r2SCAN gives hexagonal NaGeN [P6$_3$mc] a shear modulus of 55 GPa and a Young's modulus of 134 GPa.